Computed values

Mg2Zr2Rh3 in R-3m was studied in r2SCAN meta-GGA, where its ε2 at 3 eV excluding the intraband (Drude) term equals 10 and its ε2 at 5 eV excluding the intraband (Drude) term equals 10.
Within r2SCAN meta-GGA, monoclinic La₃Cu₂Si₄ in C2/m, no. 12 is found to have an ε2 at 0.5 eV excluding the intraband (Drude) term of 56, an ε2 at 0.75 eV excluding the intraband (Drude) term of 35, an ε2 at 1 eV excluding the intraband (Drude) term of 28, an ε2 at 1.25 eV excluding the intraband (Drude) term of 22, an ε2 at 1.5 eV excluding the intraband (Drude) term of 22 and an ε2 at 2 eV excluding the intraband (Drude) term of 18.
hexagonal Co₃InSn₅ in P6/mmm, no. 191 was studied in r2SCAN meta-GGA, where its ε2 at 3 eV excluding the intraband (Drude) term equals 18 and its ε2 at 5 eV excluding the intraband (Drude) term equals 6.4.
Within r2SCAN+rVV10, orthorhombic Y₂InBi in Cmcm, no. 63 is found to have an ε2 at 0.5 eV excluding the intraband (Drude) term of 14, an ε2 at 0.75 eV excluding the intraband (Drude) term of 12, an ε2 at 1 eV excluding the intraband (Drude) term of 15, an ε2 at 1.25 eV excluding the intraband (Drude) term of 15, an ε2 at 1.5 eV excluding the intraband (Drude) term of 15 and an ε2 at 2 eV excluding the intraband (Drude) term of 14.